Calculated properties

Compound; Symmetry; Case; Method; Result
MgCu₂Au₂; C2/m; -; r2SCAN; bulk modulus B 126 GPa
MgSnF₄; Cmc2₁; 119Sn Mössbauer spectrum; r2SCAN; "Sn Mössbauer isomer shift with respect to CaSnO₃ or SnO₂ 3.80 mm/s; electric quadrupole splitting at the tin nucleus 1.59 mm/s; principal component of the electric field gradient at the tin site -19.2 ×10²¹ V/m²; η_Q(Sn) 0.12"
UWC2; Pnma; -; r2SCAN; bulk modulus B 254 GPa
GdCo2SiP; I4mm; -; r2SCAN; "μ_0M_s 1.36 T; spin polarization at the Fermi level 10 %"
Rb₂MoSe₄; Pnma; -; r2SCAN+rVV10 shifted to the HSE06 gap; "n_∞ 2.55; ε_inf 6.52; n(589 nm) 3.68; long-wavelength birefringence 0.086; birefringence (λ = 589 nm) 0.447; energy at which direct absorption first reaches 1 per micrometre 1.78 eV"
HfNb₂; Fd3̄m; -; r2SCAN; "shear modulus μ 26.2 GPa; Young's modulus (Y) 74.3 GPa; negative ratio of transverse to axial strain 0.42; density ρ 10.2 g/cc; bulk modulus of elasticity 151 GPa; universal elastic anisotropy (A_U) 0.00"
CuGeO₃; R3̄; -; r2SCAN; "m_e* (DOS) 5.4 m_0; N_C (300 K) 3.1e+20 cm^-3; ΔE to next CB (same spin) 0.00 eV; hole effective mass m_h* 27 m_0; hole DOS effective mass 12 m_0; 300 K effective density of valence-band states N_V 1.1e+21 cm^-3"
Bi₇IrBr₁₂; R3̄m; -; r2SCAN+rVV10; atomic volume 33.4 Å³ per atom